DFT results

We ran HSE06 hybrid DFT on TlRb2I3 (space group Immm) (-1.5% equibiaxial strain in (001)) and found that its volume per atom is 48.4 A^3/atom.
When CuAu-I ordered InGaAs2 (space group P-4m2) (+3% uniaxial strain along [001]) is calculated with r2SCAN meta-GGA, the volume per atom is 25.8 A^3/atom.
We ran DFT (PBEsol) on PtRhLu (space group Imma) and found that its bulk elastic modulus is 189 GPa.
We ran PET-OMat-S (machine-learned potential) on Al4NP2As (space group R3m) (remark: without LO-TO splitting) and found that its highest phonon wavenumber at q = 0 (without LO–TO splitting) is 667 cm⁻¹.
When NbTiHfGe (space group P4mm) (in the unit cell of HfTiNbSn) is calculated with HSE06 hybrid DFT, the theoretical band gap is 0.00 eV.
When GaPtLi (space group P6_3/mmc) is calculated with DFT (PBEsol) (remark: without LO-TO splitting), the highest phonon wavenumber at q = 0 (without LO–TO splitting) is 456 cm⁻¹.
When HfZnCu2Se4 (space group I-42m) is calculated with DFT (PBEsol), the E_f is -0.57 eV per atom.
When PdCo4Fe (space group P3m1) (in the unit cell of FeCo4Ni) is calculated with SevenNet-l3i5 (machine-learned potential) (remark: without LO-TO splitting), the highest phonon wavenumber at q = 0 (without LO–TO splitting) is 442 cm⁻¹.
We ran DFT (PBEsol) on Ti2ZrHfN2 (space group Pm) and found that its electrical resistivity at 300 K is 29.5 uOhm cm.
We ran PET-MAD-S 1.6 (machine-learned potential) on Ba2F5 (space group Ibam) and found that its E_f is -3.58 eV per atom.
We ran r2SCAN meta-GGA on AlInZr2 (space group P4/mmm) (+0.5% equibiaxial strain in (100)) and found that its volume per atom is 20.7 A^3/atom.
When CaMgZnAl (space group F-43m) (at 6 GPa) is calculated with HSE06 hybrid DFT, the electronic density of states near the Fermi level (within about 0.2 eV) is 0.249 states/eV per atom and the average Fermi velocity is 10.72 10⁵ m/s.
When Au2Ni3AgIn2 (space group C222) is calculated with optB88-vdW, the electronic density of states near the Fermi level (within about 0.2 eV) is 0.540 states/eV per atom.
We ran HSE06 hybrid DFT on KFr2AsH2F4 (space group I4/mmm) (remark: doubtful) and found that its effective mass of electrons is 0.79 m_0.
When RuY2Si (space group Amm2) is calculated with MACE-MPA-0 (machine-learned potential) (remark: without LO-TO splitting), the highest phonon wavenumber at q = 0 (without LO–TO splitting) is 291 cm⁻¹.
We ran DFT (PBEsol) on PbPdBr6 (space group R-3m) and found that its min. optical phonon freq. at Γ (imag. as negative) is -41.81 cm⁻¹.
When LiFeSeS (space group I212121) is calculated with HSE06 hybrid DFT (remark: not the ground state; doubtful), the electronic density of states near the Fermi level (within about 0.2 eV) is 0.286 states/eV per atom.
When SnHgCu2S3Te (space group Cm) is calculated with HISS (remark: doubtful), the theoretical band gap is 1.12 eV.
We ran RPA@PBEsol on NiRuHfSi2 (space group I-4m2) (remark: doubtful: it includes the strain energy of another functional's geometry) and found that its E_f is -0.64 eV per atom.
When manganese metasilicate (space group R-3) (in the unit cell of MnGeO3) is calculated with optB88-vdW, the net magnetization is 0.00 Bohr magnetons per atom.
When PtFe3B2 (space group Fmm2) is calculated with SevenNet-l3i5 (machine-learned potential), the volume per atom is 9.9 A^3/atom.
We ran HSE06 hybrid DFT on GaAl2Cu3S6 (space group C2/m) and found that its maximum zone-centre vibrational frequency of the computational cell is 457.0 cm⁻¹ and its ΔH_mix relative to CuGaS2 (R-3m) and CuAlS2 (R-3m) is 1.284 meV atom⁻¹.
We ran HSE06+D3(BJ) on SnGa2Si3O11 (space group P1) and found that its min. optical phonon freq. at Γ (imag. as negative) is 62.62 cm⁻¹.
We ran optPBE-vdW on RhFe2Mn (space group I4/mmm) (remark: doubtful) and found that its volume per atom is 11.6 A^3/atom.
We ran MACE-MPA-0 (machine-learned potential) on InZnY2 (space group P4/mmm) (+2.4% strain along [001], no Poisson relaxation) and found that its min. optical phonon freq. at Γ (imag. as negative) is 85.54 cm⁻¹.
We ran DFT (PBEsol) on C2GeSi7 (space group Imm2) and found that its aggregate shear-wave velocity VS is 4.819 km s⁻¹ and its elastic-constant Debye temperature TD is 632.5 K.
We ran PET-MAD-S 1.6 (machine-learned potential) on Cu2Si (space group Cmcm) and found that its E_f is 0.02 eV per atom.
When ScSbO4 (space group Cmmm) (in the unit cell of ScBiO4) is calculated with DSH, the theoretical minimum direct band gap is 3.740 eV.
When Sr2MoH2 (space group Fmmm) is calculated with HSE06 hybrid DFT, the net magnetization is 0.92 Bohr magnetons per atom.
When Pb2SnGeAs4 (space group I-4) is calculated with r2SCAN meta-GGA, the E_f is 0.05 eV per atom.
We ran DFT (PBEsol) on SrPtTeO6 (space group P312) (-4.5% biaxial strain in the (0001) plane, other dimensions held) and found that its min. optical phonon freq. at Γ (imag. as negative) is 144.4 cm⁻¹, its average electronic part of the relative permittivity is 4.322, its polarization-averaged long-wavelength refractive index is 2.079 and its linear birefringence (e-ray index minus o-ray index) is -0.334.
When Au2Ca (space group Imma) is calculated with HSE06 hybrid DFT, the electronic density of states near the Fermi level (within about 0.2 eV) is 0.272 states/eV per atom.